According to r²SCAN+rVV10, adsorbed CF4 on TMS-capped α-cristobalite SiO2(101), 2.4 O-TMS/nm² and 2.4 OH/nm² (associative (non-dissociative) adsorption at 0.61 nm⁻²) (remark: one of several forms of this termination) has a total Bader charge summed over the adsorbate atoms, net of nuclear charge of -0.03 e and a vacuum level shift upon adsorption of 0.05 eV.
At the DFT (PBEsol) level, pseudomorphic Pt on bare cubic TaN(100) (remark: the same calculation in r2SCAN+rVV10 missed its lab check on wetting; depends on the slab's thickness, as the crystal is unstable; includes a change of the substrate itself; a soft, vacancy-free slab, unlike the real crystal; the slab's layers can slide, which moves energies by 0.2 eV) shows an incremental formation energy per atom of layer 1 vs. unstrained bulk metal (negative values indicate wetting) of 0.32 eV, an incremental formation energy per atom of layer 2 vs. unstrained bulk metal of 0.73 eV and a Δγ = (E_ML/sub − E_sub − N E_bulk)/A of 0.53 J/m².